We ran r2SCAN meta-GGA on tetragonal Rb₄OBr₂ (space group I4/mmm) (temperature: 300, carriers: electrons, doping: 19) and found that its mobility of electrons at 300 K by AMSET along the second-best axis is 10 cm²/(V s), its share of polar phonons in the pure crystal's scattering of electrons at 300 K is 100 %, its rate at which polar phonons scatter electrons in the pure crystal at 300 K is 436.6 per ps, its mobility with 10¹⁹ electrons per cm³ at 300 K by AMSET is 38 cm²/(V s), its conductivity with 10¹⁹ electrons per cm³ at 300 K by AMSET is 61 S/cm and its peak figure of merit with electrons at 300 K for an assumed lattice is 0.07.